Computed values

rev-vdW-DF2 on r2SCAN+rVV10 geometries gives one N atom on free-standing monolayer h-BN with a four-atom hole (one B and its three neighbours) (remark: barely checked against measurements) a binding energy at the most stable site (relative to the free atom, positive if bound) of 6.40 eV, a deepest-site energy referenced to half the gas-phase N₂ energy, negative if favorable of -1.29 eV and an energy relative to an adatom on the pristine sheet, at its deepest site of -5.89 eV.
PBEsol on HSE06 geometries gives N on C's site next to O on C's site in C (Fd-3m) (charge 0, spin 1/2, about Cs symmetry, nucleus: N with 3 C at 1.44 to 1.46 Å, part of the defect, 2.98 Å from the atom with the most spin) an a_iso(¹⁴N) of 5.22 MHz, an axial part b of the ¹⁴N hyperfine interaction (A∥ = a_iso + 2b) of 0.61 MHz, a quadrupolar coupling constant C_Q for nitrogen-14 of -7.55 MHz and a site spin magnetisation (Voronoi-cell integration) of 0.009 electrons.
HSE06 on r2SCAN+rVV10 geometries predicts that Zr-substituted 2H-MoS₂ (P63/mmc, 4.17% of Mo replaced, N_Zr = 7.7×10²⁰ cm⁻³) (bulk layered crystal, periodic array of neutral dopants, at the undoped r2SCAN+rVV10 lattice, no spin-orbit coupling) (remark: not checked against measurements) has an energy of the lowest split conduction-band-edge level in the doped crystal relative to the undoped edge of -0.041 eV, a spectral weight (split conduction band edge, lowest level) of 23 %, a dopant-induced shift of the second-lowest CBM sublevel of 0.036 eV, a CB-edge spectral weight in the 2nd-lowest split level of 37 %, a doping-induced shift of the third-lowest sublevel of the split conduction band edge of 0.095 eV and a share of spectral weight in the third-lowest sublevel of the split CBM of 34 %.
ωB97X-D3(BJ) predicts that the gas-phase silylation NbCp(CO)4 + SiH4 → Nb(SiH3)(CO)4 + CpH has a first reactant's reacting Nb–C bond length of 2.38 angstrom, a MBO of the reacting Nb–C bond in reactant 1 of 1.92, a Hirshfeld charge of Nb in the first reactant of 0.33 e, a H–Si interatomic distance for the bond undergoing reaction in the second reactant of 1.48 angstrom and a MBO of the reacting H–Si bond in reactant 2 of 0.96.
DFT (r2SCAN) predicts that interstitially incorporated Au in amorphous Al₂O₃ (charge +1, mean over cells) (remark: a learned potential made the glass) has a Bader charge of gold (Au) at the beginning of the diffusion hop of 0.36 e, a total magnetic moment in the initial state of migration of 0.0 Bohr magnetons, a first-neighbor distance of Au at the starting point of the migration path of 2.06 angstrom and an E_strain(IS) of the amorphous host, migration of 1.03 eV.
ωB97X-D3(BJ) gives CuI + SiCl₃ → Cu + SiCl₃I (abstraction, gas phase) an activation entropy at 298 K and 1 bar relative to the separated reactants on the doublet surface of -158.7 J/(mol K) and a ΔE_ZPE (doublet TS minus separated reactants) of 2.1 kJ/mol.
RPBE predicts that a near-interface Ga dangling bond with three N back-bonds at Al₂SiO₅/GaN(0001) (0.9 Å into the GaN from interface 1, the Ga face, (0001), of GaN against Al2SiO5, total charge 0, reaction: among the atoms of Ga• + H2, a step that breaks H-H and forms Ga-H) (remark: one path at one site in one model; a more direct path may be much lower; the end was held apart, and is no minimum; not checked against measurements) has a reverse barrier of 0.18 eV.
transition-state theory on r2SCAN+rVV10 gives a single Mn adatom at a close-packed step of Au(100) (remark: this method missed its lab check on barriers) an adatom jump rate per path on the terrace at 25 °C of 0.18 s⁻¹, an adatom jump rate per path on the terrace at 100 °C of 87 s⁻¹, an adatom jump rate per path on the terrace at 250 °C of 100000 s⁻¹ and an adatom jump rate per path on the terrace at 400 °C of 5.1e+06 s⁻¹.
r2SCAN on r2SCAN+rVV10 geometries predicts that an O atom (in HO2; bonded to H and O; donating an H bond to O) of reacted O3 (split into HO2 (with H from the slab, on Hf) and H2NO (with NH2 from the slab, with no bond to the surface)) on aminated (001)-oriented monoclinic HfO₂ with surface densities of 3.8 nm⁻² for bridging NH₂ and 3.8 nm⁻² for bridging OH (coverage 0.95 per nm²) (remark: the surface is metastable, as it has a lower form; other products may be lower) has a ground-state Bader charge of O of -0.58 e.
DFT (r2SCAN) gives a defect pair of the hydrogen interstitial and a nitrogen interstitial (Hᵢ–Nᵢ) in wurtzite gallium nitride (No. 186) (net spin 0 μB at charge +2 and 1 μB at charge +1) (remark: a lower electronic state was found; the pair isn't bound at some charges; one charge would lose its carrier to a band; such energies were too low in their lab check) a vertical emission energy for radiative electron capture at charge state +2 of 1.98 eV and an E_opt (vertical), hole photoionization to the valence band from charge +2 of 0.39 eV.
RPBE//rev-vdW-DF2 gives the reaction Ru(Me-amd)2(CO)2* + H* → Ru(Me-amd)(CO)2* + HMe-amd* on Ru(10-15) precovered with 11.8 H per nm² (1.69 nm² cell, HMe-amd: N,N'-dimethylacetamidine, Me-amd: N,N'-dimethylacetamidinate) (remark: an adsorbed state may be short-lived; the barrier may be far too high, as the path may not begin at the reactant's lowest pose; the barrier may be too low, as DFT didn't follow the whole path; DFT didn't follow the whole path) an energy barrier measured from the isolated adsorbed reactants of 2.06 eV.
DFT (PBEsol) gives the band of the bend of OH bonded to two Zn (the lower in wavenumber of 2 such; one mode per cell) at the reacting site before the step O-H* + Si(OEt)4 → O-Si(OEt)3* + EtOH on a-InGaZnO₄ terminated by OH at an areal density of 6.9 nm⁻² (1.2 nm² cell) (remark: not checked against measurements; one small patch, and a learned potential made the glass; less sure, as it couples to atoms that were held) an infrared band strength per cell for out-of-plane polarisation of 18 km/mol.
hybrid DFT (HSE06) gives a Si DB backed by three Si atoms near the Si(001)/Al₂O₃ interface (0.9 Å into the Si from interface 1, the upper (001) face of Si against Al2O3, total charge 0, reaction: Si• + H2 → Si-H + H) (remark: one path at one site in one model; the bonds that change differ from those named; this method missed its lab check) a reaction energy at infinite separation of reactants and products of 1.38 eV.
hybrid DFT (HSE06) gives an O vacancy near the interface of GeO2 on Ge(001) (0.4 Å into the amorphous GeO2 from interface 1) (remark: one site in one model; shallow levels aren't counted) a stable defect charge state q from VBM to CBM of Ge of 0.00 e.
G0W0@ωB97X-D3(BJ)//ωB97X-D3(BJ) predicts that gaseous Hf(OH)3 (name: trihydroxohafnium) (remark: not checked against measurements) has an electron binding energy of occupied level 7, numbered downward from the highest with degenerate levels taken together of 30.4 eV and an electron binding energy of occupied level 8, numbered downward from the highest with degenerate levels taken together of 39.9 eV.
hybrid DFT (HSE06) predicts that a defect pair of substitutional selenium and substitutional tellurium (Se_Si–Te_Si) in diamond cubic silicon (No. 227) (in its lowest form at each charge) has a hydrostatic strain-induced shift in formation energy for charge state q = +2 at ΔV/V = -1.5%, with E_F at the valence band maximum of 169 meV, a hydrostatic strain-induced shift in formation energy for charge state q = +2 at ΔV/V = +1.5%, with E_F at the valence band maximum of -166 meV, a formation energy relative to the unstrained crystal at -2% biaxial strain in the (001) plane, most stable orientation, defect charge +2, Fermi energy at the valence band edge of 446 meV, a formation energy relative to the unstrained crystal at +2% biaxial strain in the (001) plane, most stable orientation, defect charge +2, Fermi energy at the valence band edge of 32 meV, a formation enthalpy change of the defect in charge state +2 with uniaxial loading along [110] to -1% strain, preferred orientation, Fermi energy at the valence-band edge of 172 meV and a formation enthalpy change of the defect in charge state +2 with uniaxial loading along [110] to +1% strain, preferred orientation, Fermi energy at the valence-band edge of -29 meV.
r2SCAN ΔSCF on r2SCAN+rVV10 geometries gives a Mo atom (bonded to 2 O and 2 Cl, and to O of the surface) of intact adsorbed MoO2Cl2 on dimerized Ge(100) (2×1) fully covered by OH/H pairs, one per dimer, with the OH groups in line along one side of the row (coverage 0.78 per nm²) (remark: not checked against measurements; less sure for a transition metal in a compound) an initial-state Mo 3d5/2 binding-energy shift vs. Mo bound to 2 O and 2 Cl in MoO₂Cl₂(g) of -0.32 eV.
rev-vdW-DF2 predicts that the decomposition of chemisorbed or physisorbed C₂H₂ to surface-bound CHC and H on Co/Si-terminated CoSi₂(110) (remark: this method missed its lab check) has an activation energy from the adsorbed reactant of 1.83 eV and a transition-state energy referenced to the vapour-phase reactant of -0.82 eV.
r2SCAN+rVV10 predicts that Al₀.₇₅Sc₀.₂₅N:Zn,Hf (8.33 and 8.33 cat%, respectively), layered hexagonal structure with the layers fixed flat (stress-free, one quasi-random Al28Sc12Hf4Zn4N48 cell) has a Bader charge of Al (average) of 2.51 e, a Bader charge of Hf (average) of 2.36 e, a Bader charge of Sc (average) of 1.89 e, a Bader charge of Zn (average) of 1.12 e and a Bader charge of N (average) of -2.22 e.
HSE06 ΔSCF on r2SCAN geometries predicts that the nearest metal to an H on metal at an O vacancy holding one H (charge +1) in amorphous indium gallium zinc oxide with an atomic ratio of In:Ga:Zn = 10:1:1 (remark: not checked against measurements; a learned potential made the glass; without the cell's charged background, about 0.2 eV higher per unit of positive charge) has an In 3d BE shift vs. the defect-free film's In mean (average of 15 In sites) of 0.37 eV, an In 3d binding energy minus its mean value in the defect-free film (minimum over 15 In sites) of 0.14 eV, a XPS binding-energy shift of In 3d from the indium average in the defect-free film (highest value among 15 sites where the probed atom is In) of 0.69 eV and a mean In 3d binding-energy shift of the 10 sites coordinated by 4 O and 1 H, referenced to the mean for In in the defect-free film of 0.32 eV.
r2SCAN on a learned potential's geometries predicts that one hydrogen atom introduced into the amorphous Ta₄N structure (mean over cells) (remark: a learned potential made the glass) has a ⟨a⟩ along the easiest percolating path of 1.3 angstrom.
transition-state theory on RPBE//r2SCAN+rVV10 gives the ligand transfer O* + COF2 → O-COF* + F*, which hands F to a top Zr atom (originally bonded to 6 O) on clean m-ZrO₂(1̄11) (1.33 nm² cell) (remark: not checked against measurements; a higher saddle may lie on the way; a lower path may exist; the ligand ends on another atom; the saddle covers only a later part of the step) a log10 of the rate coefficient in s⁻¹ for crossing the activation barrier from the adsorbed state, 150 °C of 8.5, a log10 of the rate coefficient in s⁻¹ for crossing the activation barrier from the adsorbed state, 250 °C of 9.2 and a log10 of the rate coefficient in s⁻¹ for crossing the activation barrier from the adsorbed state, 350 °C of 9.7.
LAK on r2SCAN geometries predicts that an O atom (bonded to 1 In and 3 Zn; 3.32 Å from the defect) at an O vacancy (charge 0; the missing O was bonded to 2 In and 1 Zn; nearest metals In at 1.7 Å, In at 2.2 Å, Zn at 2.4 Å, In at 3.0 Å and In at 3.1 Å) in amorphous indium gallium zinc oxide with an atomic ratio of In:Ga:Zn = 2:1:3 (remark: such values missed their lab check; a learned potential made the glass) has a ¹⁷O quadrupole coupling C_Q (eQV_zz/h) of -1.65 MHz.
DFT (r2SCAN) gives the cubic boron phosphide (100) surface (No. 216) (18.1 Å slab, relaxed in the 1×1 cell, cut between atomic planes 1.13 Å apart, with P outermost on one side and B on the other) (remark: may depend on the slab's thickness) a workfunction (on the side cut with P outermost) of 6.5 eV and a workfunction (on the side cut with B outermost) of 4.5 eV.